Compound & Symmetry & Case & Functional & Atomic volume [A^3/atom] \\
\hline
Co$_{2}$RuMgC & P4/mmm, no. 123 & +3% isotropic strain within the (001) plane & SevenNet-0 (machine-learned potential) & 12.1 \\